DFT results

the gas-phase dissociative ionization e⁻ + SiO(OH)2 → Si(OH)2 + O⁺ + 2 e⁻ / ωB97M-V//ωB97X-D3(BJ) (remark: not checked against measurements) / thermochemical threshold energy at 0 K 19.41 eV
tungsten oxide (WO₃) [P2₁/c, no. 14], P atom occupying an O lattice site, occupying 4e with 2 W neighbours at an average 1.97 Å / HSE06 hybrid DFT (remark: a lower state may be missing; not converged with the cell's size; the host's gap is unsure; not checked against measurements) / transition level above valence band (+3/+2) 2.92 eV / transition level below conduction band (+3/+2) 0.19 eV
gaseous RuCl2(CO)3, name: tricarbonyldichlororuthenium / B2GP-PLYP-D3(BJ)//ωB97X-D3(BJ) (remark: not checked against measurements) / vertical ionization energy 9.66 eV / adiabatic ionization energy 9.44 eV / vertical electron affinity 2.40 eV / adiabatic electron affinity 2.90 eV / anion vertical detachment energy 3.35 eV
amorphous SiO₂ with a surface F density of 4.1 nm⁻², reaction HfCl4 → HfCl3* + Cl* (opening one of the surface's Si-O bonds), 1.45 nm² of surface per supercell / rev-vdW-DF2//r²SCAN+rVV10 (remark: r2SCAN+rVV10 missed its lab check on barriers; one patch of a glass that a learned potential made; the slab has a lower form) / activation barrier (from the adsorbed state) 1.09 eV / transition-state energy (relative to the separated reactants) 0.64 eV
MgO [Fm-3m], N on O's site, charge -1 / HSE06 hybrid DFT / distance from N to Mg (the 6 nearest Mg) 2.05 Å / stretching force constant between N and Mg (the 6 nearest Mg) 4.5 eV/Å²
a-InGaZnO₄ (cooling rate 270 K/ps), nearest metal to an H on metal at an O vacancy holding two H (charge +2) / LAK ΔSCF on r²SCAN geometries (remark: not checked against measurements; a learned potential made the glass; without the cell's charged background, about 0.2 eV higher per unit of positive charge; some sites include a lasting rearrangement of the glass) / core-level Ga 2p binding-energy shift (relative to its element's mean in the defect-free film, mean over 5 sites where that is Ga) 0.42 eV / core-level Ga 2p binding-energy shift (relative to its element's mean in the defect-free film, lowest of 5 sites where that is Ga) 0.18 eV / core-level Ga 2p binding-energy shift (relative to its element's mean in the defect-free film, highest of 5 sites where that is Ga) 0.67 eV
ZrSi₂(021) slab with one F atom substituted at the Zr site 4.6 Å below its Si-terminated surface, axes c < a < b, F relaxes off the site / RPBE on rescaled rev-vdW-DF2 geometries (remark: the same calculation in rev-vdW-DF2 missed its lab check on pure metals) / substitution energy (F taken from gaseous HF minus ½ H2, Zr returned to solid Zr) 4.77 eV
α-Al₂O₃ [R3̄c, no. 167], O self-interstitial neighboring an O self-interstitial, charge +2, spin 1, about C1 symmetry, nucleus: O with 3 Al at 1.86 to 2.16 Å and 1 O at 2.07 Å, with the most spin / r²SCAN on HSE06 geometries / quadrupole coupling eQVzz/h of ¹⁷O -8.60 MHz / net spin on the atom (in its Voronoi cell) 0.591 electrons
N DB with two Si back bonds near the Si₃N₄/GaN interfaces on the polar faces, 3.3 Å into the amorphous Si3N4 from interface 1, the Ga face, (0001), of GaN against Si3N4, Fermi level at the VBM of GaN, against H2 molecules / HSE06 hybrid DFT (remark: one site in one model; not checked against measurements) / formation energy from the H-passivated site (charge +1) 2.37 eV / formation energy from the H-passivated site (charge 0) 2.52 eV
Cu₂O(100) with 5.6 bridging OH/nm² (model of native copper oxide), reaction Ru(tmm)(CO)3 → Ru(tmm)(CO)2* + CO (Ru(tmm)(CO)3 = tricarbonyl(trimethylenemethane)ruthenium), 1.43 nm² of surface per supercell / HSE06-D3(BJ)//r²SCAN+rVV10 (remark: not checked against measurements) / reaction energy (from the separated reactants to the adsorbed products) 0.31 eV / reaction energy (from the separated reactants to the separated products) 0.39 eV / desorption energy of the gaseous product 0.08 eV
gaseous AlMePh, name: methyl(phenyl)aluminium / ωB97M-V//ωB97X-D3(BJ) (remark: not checked against measurements) / vertical ionization energy 6.82 eV / adiabatic ionization energy 5.93 eV / vertical electron affinity 0.82 eV / adiabatic electron affinity 1.19 eV / anion vertical detachment energy 1.47 eV
gaseous Mo(dmae), name: (2-dimethylaminoethoxo)molybdenum / B2GP-PLYP-D3(BJ)//ωB97X-D3(BJ) (remark: not checked against measurements; a ground state's spin is unsure) / adiabatic electron affinity (the anion is rearranged) 0.31 eV / anion vertical detachment energy (the anion is rearranged) 0.76 eV
bare TiN(100) versus amorphous SiO₂ with 4.1 OH per nm², initial uptake of WF6 after the inhibitor butanethiol (100 Pa; a layer with a one-molecule gap in each cell wherever it stays), gas-phase precursor at a pressure of 10 Pa / transition-state theory on rev-vdW-DF2//r²SCAN+rVV10 (no better than guessing on published processes) (remark: this method missed its lab check on sticking probabilities; first steps on ideal surfaces, not a film's selectivity; one patch of a glass that a learned potential made; the limits are for a further step that takes 1 s or no time; the slab has a lower form; this approach missed its lab check on selectivity; uptake on TiN(100) is rough) / lower limit of log10 of the uptake rate on TiN(100) over that on SiO2 (250 °C) -0.4 / lower limit of log10 of the uptake rate on TiN(100) over that on SiO2 (400 °C) -3.2 / lower limit of log10 of the uptake rate on TiN(100) over that on SiO2 (550 °C) -5.0 / upper limit of log10 of the uptake rate on TiN(100) over that on SiO2 (250 °C) 4.5 / upper limit of log10 of the uptake rate on TiN(100) over that on SiO2 (400 °C) 3.8 / upper limit of log10 of the uptake rate on TiN(100) over that on SiO2 (550 °C) 3.4
aqueous complexation of [Zr(OH)₂(H₂O)₆]²⁺ by C₅H₈O₂ yielding [Zr(C₅H₇O₂)(OH)(H₂O)₄]²⁺ + 3 H₂O, ligand, in any protonation state: acetylacetonate / PBE0-D3(BJ)/SMD//B3LYP-D4 with no outer waters (remark: not checked against measurements, and ωB97M-V/SMD's mean absolute error on binding constants is 8.1 log units) / log10 of the equilibrium constant at 25 °C 11.6
Si₃₂P₄O₇₄ supercell representing PSG with Si/P = 8, reaction Si-O + H2 → Si-H + H-O of one molecule with one Si-O bond, post-reaction structure for one scissile bond (1.63 Å, chosen for a low TS), attacked Si center bound to 4 O, leaving-group O to 2 Si at 132° to the scissile bond / r²SCAN+rVV10 (remark: the glass is a bond-switching model) / Bader charge of the attacked Si 3.13 e / Bader charge of the leaving O -1.45 e / Bader charge of the molecule's attacking H -0.66 e / Bader charge of the transferred H 0.66 e
atomic H adsorbed on Si(100)-(2×1), with one H on each dimer atom, surface coverage 0.85 /nm² / r²SCAN+rVV10 (remark: a bond of the surface opens) / net Bader charge on the adsorbate -0.67 e / vacuum level shift on adsorption 0.00 eV / magnitude of the adsorbate's Hirshfeld spin moment 0.01 μB